Calculations on CHNH adsorbed on the mixed aluminum/nickel-terminated (110) face of NiAl already covered with 5.3 Al(CH₃) species per square nanometer (0.94 nm² cell) with optB88-vdW//rev-vdW-DF2 (remark: the same calculation in rev-vdW-DF2 missed its lab check on clean surfaces) yield a formation energy (against CH4(g), NH3(g) and H2(g)) of 1.52 eV and a change in adsorption energy from the clean surface (positive if weaker) of 0.06 eV.